{"formula": "Hg2InGa4", "sg": "C2/m", "xc": "PBEsol", "mean distance from the Hg site to its 10 nearest neighbours [Å]": 3.095}